## CdHg2Te3 (space group Cmc21)
PBEsol results
G_VRH: 13.49 GPa
Young's modulus (Voigt–Reuss–Hill average): 36.50 GPa
largest normal-mode wavenumber at the simulation cell's Brillouin-zone center: 148.9 cm-1
enthalpy of mixing ΔH_mix from the P63mc end members CdTe and HgTe: 3.601 meV per atom
Poisson's ratio (Voigt–Reuss–Hill average): 0.353
longitudinal sound velocity vl (polycrystalline): 2.869 km/s

## BeAg2SnTeSe3 (space group P1)
MACE-MPA-0 (machine-learned potential) results
G_VRH: 15.14 GPa
Young's modulus (Voigt–Reuss–Hill average): 40.83 GPa
largest normal-mode wavenumber at the simulation cell's Brillouin-zone center: 455.2 cm-1
enthalpy of mixing ΔH_mix from the I-4 end members BeAg2SnSe4 and BeAg2SnTe4: 9.023 meV per atom
Poisson's ratio (Voigt–Reuss–Hill average): 0.348
longitudinal sound velocity vl (polycrystalline): 3.416 km/s

## Ti2Ag3 (space group C2/m)
EAM (force field) results
G_VRH: 30.66 GPa
Young's modulus (Voigt–Reuss–Hill average): 84.22 GPa
Poisson's ratio (Voigt–Reuss–Hill average): 0.373
longitudinal sound velocity vl (polycrystalline): 4.373 km/s
speed of sound (shear waves, polycrystal): 1.966 km/s
θD^el: 254.0 K

## Ni3In2Sn (space group P6/mmm)
MACE-MPA-0 (machine-learned potential) results
G_VRH: 50.73 GPa
Young's modulus (Voigt–Reuss–Hill average): 131.1 GPa
elastic stiffness coefficient c11: 185.2 GPa
elastic stiffness coefficient c12: 86.03 GPa
elastic stiffness coefficient c13: 50.33 GPa
elastic stiffness coefficient c33: 202.2 GPa

## CaZn2Ga2N4 (space group Cm)
PET-OMat-S (machine-learned potential) results
G_VRH: 48.16 GPa
Young's modulus (Voigt–Reuss–Hill average): 127.4 GPa
Poisson's ratio (Voigt–Reuss–Hill average): 0.322
longitudinal sound velocity vl (polycrystalline): 5.856 km/s
speed of sound (shear waves, polycrystal): 2.998 km/s
θD^el: 429.6 K

## Fe2MnPd (space group Cmmm)
PET-OMat-S (machine-learned potential) results
remark: not the ground state
G_VRH: 69.60 GPa
Young's modulus (Voigt–Reuss–Hill average): 171.2 GPa
Poisson's ratio (Voigt–Reuss–Hill average): 0.230
longitudinal sound velocity vl (polycrystalline): 4.726 km/s
speed of sound (shear waves, polycrystal): 2.799 km/s
θD^el: 395.0 K

## Pb2Si (space group I-4m2)
PET-OMat-S (machine-learned potential) results
G_VRH: 10.54 GPa
Young's modulus (Voigt–Reuss–Hill average): 28.78 GPa
elastic stiffness coefficient c11: 53.13 GPa
elastic stiffness coefficient c12: 24.26 GPa
elastic stiffness coefficient c13: 29.81 GPa
elastic stiffness coefficient c33: 47.85 GPa

## MgHg2MnTe4 (space group P-4m2)
PET-OMat-S (machine-learned potential) results
remark: not the ground state
G_VRH: 12.49 GPa
Young's modulus (Voigt–Reuss–Hill average): 33.53 GPa
elastic stiffness coefficient c11: 57.02 GPa
elastic stiffness coefficient c12: 20.37 GPa
elastic stiffness coefficient c13: 30.35 GPa
elastic stiffness coefficient c33: 42.47 GPa